Simulation summary

alpha-Ga$_2$O$_3$, interstitial argon; DFT (r2SCAN); Bader charge of the Ar atom in charge state +3 0.01 e; Bader charge of the Ar atom in charge state +2 -0.01 e; Bader charge of the Ar atom in charge state 0 -0.07 e